Computed values

Task: estimate the r²SCAN result for orthorhombic BaIn4Pd2Sr (Amm2).
Answer: ħω_ph at 50% of cumulative ρ(77 K) 8.8 meV